{"formula": "amorphous In-Zn oxide (In:Zn = 1:2)", "case": "Zn atom (bonded to 5 O; 3.82 Å from the defect) at an O vacancy (charge 0; the missing O was bonded to 2 In and 2 Zn; nearest metals In at 1.5 Å, Zn at 1.9 Å, Zn at 2.4 Å, In at 2.5 Å and Zn at 2.9 Å)", "xc": "HSE06 on r2SCAN geometries", "remark": "such values missed their lab check; a learned potential made the glass; includes a lasting rearrangement of the glass", "zinc-67 quadrupolar coupling C_Q [MHz]": 8.5}
{"formula": "amorphous Ga-Zn oxide (Ga:Zn = 1:5)", "case": "Zn atom (neighbours O at 1.87, 1.91, 2.07, 2.15 and 2.46 Å; nearest metal Ga at 2.72 Å; 2.26 Å from the defect) at interstitial H (charge +1; as a hydroxyl; nearest metals Zn at 2.3 Å, Zn at 2.3 Å, Zn at 2.5 Å, Zn at 2.6 Å and Zn at 2.6 Å)", "xc": "HSE06 on r2SCAN geometries", "remark": "such values missed their lab check; a learned potential made the glass", "zinc-67 quadrupolar coupling C_Q [MHz]": -31.2, "asymmetry η_Q of the quadrupole coupling tensor": 0.55}
{"formula": "amorphous Ga-Zn-O with Ga:Zn = 1:1", "case": "Zn atom (bonded to 5 O; 3.28 Å from the defect) at interstitial H (charge -1; as H on metal; nearest metals Ga at 1.6 Å, Ga at 2.5 Å, Zn at 2.7 Å, Ga at 2.8 Å and Zn at 3.0 Å)", "xc": "LAK on r2SCAN geometries", "remark": "such values missed their lab check; a learned potential made the glass; usually not the lowest form at this charge; includes a lasting rearrangement of the glass", "zinc-67 quadrupolar coupling C_Q [MHz]": 30.9}
{"formula": "amorphous In-Zn-O with In:Zn = 1:5", "case": "Zn atom (bonded to 4 O; 3.71 Å from the defect) at an O vacancy (charge +2; the missing O was bonded to 4 Zn; nearest metals Zn at 1.7 Å, Zn at 2.4 Å, Zn at 2.7 Å, Zn at 2.9 Å and In at 3.1 Å)", "xc": "r²SCAN", "remark": "such values missed their lab check; a learned potential made the glass; includes a lasting rearrangement of the glass", "zinc-67 quadrupolar coupling C_Q [MHz]": 19.2, "asymmetry η_Q of the quadrupole coupling tensor": 0.51}
{"formula": "amorphous Ga-Zn-O with Ga:Zn = 1:2", "case": "Zn atom (bonded to 4 O; 3.33 Å from the defect) at an O vacancy (charge +2; the missing O was bonded to 3 Zn; nearest metals Zn at 2.1 Å, Zn at 2.7 Å, Zn at 2.7 Å, Ga at 3.2 Å and Zn at 3.3 Å)", "xc": "LAK on r2SCAN geometries", "remark": "such values missed their lab check; a learned potential made the glass; includes a lasting rearrangement of the glass", "zinc-67 quadrupolar coupling C_Q [MHz]": 21.2}
{"formula": "amorphous In-Ga-Zn oxide (In:Ga:Zn = 2:1:3)", "case": "Zn atom (bonded to 4 O; 3.88 Å from the defect) at interstitial H (charge -1; as H on metal; nearest metals Zn at 1.7 Å, Zn at 1.7 Å, Zn at 2.5 Å, Zn at 2.7 Å and In at 3.0 Å)", "xc": "HSE06 on r2SCAN geometries", "remark": "such values missed their lab check; a learned potential made the glass; usually not the lowest form at this charge; includes a lasting rearrangement of the glass", "zinc-67 quadrupolar coupling C_Q [MHz]": 20.5}
{"formula": "amorphous In-Zn oxide (In:Zn = 1:3)", "case": "Zn atom (bonded to 5 O; 3.93 Å from the defect) at interstitial H (charge +1; as a hydroxyl; nearest metals Zn at 2.2 Å, Zn at 2.3 Å, Zn at 2.5 Å, Zn at 2.7 Å and Zn at 2.7 Å)", "xc": "r²SCAN", "remark": "such values missed their lab check; a learned potential made the glass", "zinc-67 quadrupolar coupling C_Q [MHz]": -7.5, "asymmetry η_Q of the quadrupole coupling tensor": 0.80}
{"formula": "In-Ga-Zn oxide (amorphous, 1:2:1 metal atomic ratio)", "case": "Zn atom (bonded to 4 O; to 5 O without the defect; 2.64 Å from the defect) at an O vacancy (charge +2; the missing O was bonded to 2 In, 1 Ga and 1 Zn; nearest metals Ga at 2.1 Å, In at 2.3 Å, Zn at 2.6 Å, In at 3.1 Å and Zn at 3.3 Å)", "xc": "HSE06 on r2SCAN geometries", "remark": "such values missed their lab check; a learned potential made the glass; the sign means little, as η is near 1", "zinc-67 quadrupolar coupling C_Q [MHz]": -26.8}
{"formula": "In-Ga-Zn oxide (amorphous, 10:1:1 metal atomic ratio)", "case": "Zn atom (bonded to 5 O; 2.71 Å from the defect) at interstitial H (charge +1; as a hydroxyl; nearest metals In at 2.6 Å, In at 2.6 Å, Zn at 2.7 Å, In at 2.8 Å and In at 3.3 Å)", "xc": "LAK on r2SCAN geometries", "remark": "such values missed their lab check; a learned potential made the glass", "zinc-67 quadrupolar coupling C_Q [MHz]": -19.8}